Within transition-state theory on r2SCAN+rVV10 with PBEsol's prefactor, a single Ru adatom at a type-A step edge (square microfacet) of Ru(0001) with every third edge atom replaced by Zn (remark: this method missed its lab check on barriers; the adatom is metastable, as it's lower once it enters or rearranges the surface; the slab's magnetism may be an artefact; the added element's arrangement is assumed) is found to have a step-edge diffusion hop rate per path along the lower side of the step at 25 °C of 6.6e-11 s⁻¹, a step-edge diffusion hop rate per path along the lower side of the step at 100 °C of 3e-06 s⁻¹, a step-edge diffusion hop rate per path along the lower side of the step at 250 °C of 0.60 s⁻¹ and a step-edge diffusion hop rate per path along the lower side of the step at 400 °C of 530 s⁻¹.
an isolated Co adatom at the B-type step (triangular microfacet) on Cu(111) was studied in transition-state theory on r2SCAN+rVV10 (remark: this method missed its lab check on barriers), where its step-edge diffusion hop rate per path along the lower side of the step at 25 °C equals 2.9e+06 s⁻¹, its step-edge diffusion hop rate per path along the lower side of the step at 100 °C equals 4.6e+07 s⁻¹, its step-edge diffusion hop rate per path along the lower side of the step at 250 °C equals 1e+09 s⁻¹ and its step-edge diffusion hop rate per path along the lower side of the step at 400 °C equals 5.9e+09 s⁻¹.
Within transition-state theory on RPBE with PBEsol's prefactor, a single Rh adatom at an A step (with a square microfacet), with In in every second site of its edge, of Rh(111) (remark: the same calculation in r2SCAN+rVV10 missed its lab check on barriers; the added element's arrangement is assumed) is found to have a step-edge diffusion hop rate per path along the lower side of the step at 25 °C of 44 s⁻¹, a step-edge diffusion hop rate per path along the lower side of the step at 100 °C of 7000 s⁻¹, a step-edge diffusion hop rate per path along the lower side of the step at 250 °C of 2.3e+06 s⁻¹ and a step-edge diffusion hop rate per path along the lower side of the step at 400 °C of 5.6e+07 s⁻¹.
a single Ir adatom at an A-type step on Ir(111) with Ti in every other edge site was studied in transition-state theory on RPBE with r2SCAN+rVV10's prefactor (remark: the same calculation in r2SCAN+rVV10 missed its lab check on barriers; the added element's arrangement is assumed), where its step-edge diffusion hop rate per path along the lower side of the step at 25 °C equals 4.9e-10 s⁻¹, its step-edge diffusion hop rate per path along the lower side of the step at 100 °C equals 1.3e-05 s⁻¹, its step-edge diffusion hop rate per path along the lower side of the step at 250 °C equals 1.4 s⁻¹ and its step-edge diffusion hop rate per path along the lower side of the step at 400 °C equals 880 s⁻¹.
a single Mo adatom at a step along the close-packed direction of Mo(110) was studied in transition-state theory on RPBE with r2SCAN+rVV10's prefactor (remark: the same calculation in r2SCAN+rVV10 missed its lab check on barriers), where its step-edge diffusion hop rate per path along the lower side of the step at 25 °C equals 100 s⁻¹, its step-edge diffusion hop rate per path along the lower side of the step at 100 °C equals 13000 s⁻¹, its step-edge diffusion hop rate per path along the lower side of the step at 250 °C equals 3.1e+06 s⁻¹ and its step-edge diffusion hop rate per path along the lower side of the step at 400 °C equals 6.7e+07 s⁻¹.